1T-vanadium(IV) selenide, P(Se) center, substituted fraction x = 1/18 by DFT-LDA => mean density of states in a window of roughly ±0.4 eV centred on EF 0.716 states/eV per atom, spin polarization near the Fermi level 14.12 %, M_tot per cell 4.673 μB, largest local magnetic moment (spin contribution) 0.670 μB
Ta2W4CN5 (P3m1), Ti(W) center (site 1 of 4), 25% Ti substitution by TPSS => mean density of states in a window of roughly ±0.4 eV centred on EF 0.328 states/eV per atom